transition-state theory on optB88-vdW//r2SCAN+rVV10 (no better than guessing on published processes) predicts that the initial uptake of bis(ethylbenzene)molybdenum after the inhibitor pyridine (100 Pa; a layer with a one-molecule gap in each cell wherever it stays) on bare Mo(110) as against amorphous SiO2 with 4.1 × 10¹⁴ OH/cm² (precursor gas at 10 Pa) (remark: r2SCAN+rVV10 missed its lab check on sticking probabilities; first steps on ideal surfaces, not a film's selectivity; one patch of a glass that a learned potential made; the limits are for a further step that takes 1 s or no time; the slab has a lower form; this approach missed its lab check on selectivity; uptake on Mo(110) is rough; uptake on SiO2 is rough) has a lower limit of log10 of the uptake-rate ratio Mo(110)/SiO2 at 150 °C of -14.7, a lower limit of log10 of the uptake-rate ratio Mo(110)/SiO2 at 250 °C of -11.1, a lower limit of log10 of the uptake-rate ratio Mo(110)/SiO2 at 350 °C of -9.3, an upper limit of the common logarithm of the uptake rate on Mo(110) divided by that on SiO2, 150 °C of -11.6, an upper limit of the common logarithm of the uptake rate on Mo(110) divided by that on SiO2, 250 °C of -6.8 and an upper limit of the common logarithm of the uptake rate on Mo(110) divided by that on SiO2, 350 °C of -3.5.